Computed values

* niobium molybdenum nitride NbMoN2 in P63/mmc: MS-B86bl (remark: doubtful: it includes the strain energy of another functional's geometry) E_form -0.63 eV per atom
* V4MoRh5 intermetallic in P4/mmm: PET-OMat-S (machine-learned potential) E_form -0.33 eV per atom